Simulation summary

Task: estimate the scalar-relativistic r²SCAN result for a single gas-phase pair of neutral Cr and Cu atoms (lowest electronic state found, relative to the separate atoms) (remark: not checked against measurements).
Answer: interatomic potential energy U(r) at r = 0.6 Å 595.9 eV, interatomic potential energy U(r) at r = 0.7 Å 333.5 eV, interatomic potential energy U(r) at r = 0.8 Å 198.0 eV, interatomic potential energy U(r) at r = 0.9 Å 121.0 eV, interatomic potential energy U(r) at r = 1 Å 74.61 eV and interatomic potential energy U(r) at r = 1.1 Å 46.29 eV

Task: estimate the scalar-relativistic Hartree-Fock result for a single gas-phase pair of neutral Cd and Te atoms (lowest electronic state found, relative to the separate atoms) (remark: not checked against measurements).
Answer: interatomic potential energy U(r) at r = 1.4 Å 51.10 eV, interatomic potential energy U(r) at r = 1.5 Å 33.92 eV, interatomic potential energy U(r) at r = 1.6 Å 22.65 eV, interatomic potential energy U(r) at r = 1.8 Å 10.06 eV, interatomic potential energy U(r) at r = 2 Å 4.284 eV and interatomic potential energy U(r) at r = 2.2 Å 1.716 eV